DFT results

amorphous SiO2 with 4.1 OH per nm², band of the antisymmetric C-H stretch of CH3 bonded to Si (4 modes per cell) at the reacting site after the step O-H* + SiMe3(OEt) → O-SiMe2(OEt)* + CH4, 1.5 nm² cell by r2SCAN+rVV10 (remark: such values missed their lab check in r2SCAN+rVV10; one small patch, and a learned potential made the glass; the product may have lower forms) -> lowest harmonic frequency in the band 3106 cm^-1, max. harmonic freq. in the band 3118 cm^-1
hydroxylated α-Al2O3(0001), with 15.3 bridging OH per nm², reaction O-H* + B(OEt)3 → O-B(OEt)2* + EtOH (first ligand exchange), 1.37 nm² cell by transition-state theory on HSE06-D3(BJ)//r2SCAN+rVV10 (remark: r2SCAN+rVV10 missed its lab check on barriers; the products lie above the transition state) -> base-10 logarithm of the forward reaction rate constant (s⁻¹) from the adsorbed complex at 100 °C 6.7, base-10 logarithm of the forward reaction rate constant (s⁻¹) from the adsorbed complex at 200 °C 7.9, base-10 logarithm of the forward reaction rate constant (s⁻¹) from the adsorbed complex at 300 °C 8.7, base-10 logarithm of the forward reaction rate constant (s⁻¹) from the adsorbed complex at 400 °C 9.3
β-Si3N4(0001) with 6.0 OH and 6.0 NH per nm², ordered monolayer of the silanetriol C12H25F3O3Si (O-H* + R-Si(OH)3 → O-Si(OH)2R* + H2O, R = 12,12,12-trifluorododecyl), 2 molecules per nm², 1 per cell by rev-vdW-DF2 (remark: not checked against measurements; the silanes aren't cross-linked; the uncoated surface has a lower, rebuilt form) -> energy change per molecule on reaction of the gas with the uncoated surface (negative if energy is released) -1.55 eV, reaction energy per unit area relative to the uncoated surface and gas-phase molecules (negative = favorable) -3.1 eV/nm²
a shorted capacitor of polar (Pca21) Hf0.5Zr0.5O2 (001) between W(110) electrodes, 8 cation planes thick, ordered alloy, bcc W strained to fit the film, abrupt single-domain model, polarization counted from cubic fluorite, with Ti in place of the metal of the electrode's first plane at its top interface by RPBE on r2SCAN+rVV10 geometries (remark: not checked against measurements) -> energy difference between polarization states (up minus down) 0.93 J m⁻²
O at an interstitial site near the interface between (11-20)-oriented 4H-SiC and its SiO₂ overlayer, 1.7 Å into the 4H-SiC from interface 2, bonded to 3 Si at charge +2, bonded to 1 C + 1 Si at charge -2, Fermi level at the VBM of 4H-SiC, against O2 molecules by HSE06 (remark: one site in one model; includes a wider rearrangement of the stack; the defect moves or rebonds away from this site; not checked against measurements) -> E^f (q = +1) -1.64 eV
clean (111) surface of Cu₂O, F atom (bonded to C; one of 6 alike) of intact adsorbed hexafluoroacetylacetone (enol), coverage 0.81 per nm² by r2SCAN ΔSCF on r2SCAN+rVV10 geometries (remark: its lab check passed, but had no case like this; another termination may be more stable; the surface is metastable, as it has a lower form; includes a rearrangement of the slab; at best metastable, as a reacted form is lower; less sure, as electrons probably drifted into a level that the hole pulls down) -> F 1s core-level binding energy (CLBE, from the surface's pre-adsorption vacuum level, aligned to one measured peak) 692.50 eV
strontium difluoride (space group No. 225), brittle cleavage parallel to the (110) crystallographic plane, fluorite-type structure, cut between atomic planes 2.05 Å apart, with Sr and F outermost on both sides by PBEsol on rescaled r2SCAN geometries (remark: not checked against measurements) -> relaxed cleavage energy (sum over both faces, 1×1 cell) 1.162 J m⁻², rigid W_sep (both faces together, unrelaxed) 1.347 J m⁻², peak cohesive stress in unrelaxed cleavage, approximated by the stress at r2SCAN's peak-stress opening 9.33 GPa
germanium (space group No. 227), Cr replacing Ge at a full screw dislocation, Burgers vector 1/2⟨110⟩, line along ⟨110⟩, core structure: glide set, reconstructed with a double period, one defect per 16.1 Å of line by dielectric-dependent r2SCAN hybrid on r2SCAN geometries (remark: the same calculation in r2SCAN missed its lab check in Si; an electronic state is unsure) -> defect–dislocation binding energy for q = -1, positive for attraction 1.23 eV